DFT results

| compound | space group | system | theory | result | observed |
|---|---|---|---|---|---|
| A15 Nb₃Al | Pm3̄n, No. 223 | - | PBEsol | volume 17 Å³/atom | - |
| triclinic AuO₂F₆ | P1̄, No. 2 | P = 1.5 GPa | vdW-DF-C09 | calculated band gap 0.0 eV | - |
| 1T-SnSe2 | P-3m1 | - | optB88-vdW | calculated smallest direct gap 0.445 eV | smallest direct gap 1.62 eV (CdI2 type (C6), direct transition, optical absorption) |
| L21 MnPd₂Al | - | - | PBEsol | net magnetic moment 1.0 μB/atom | - |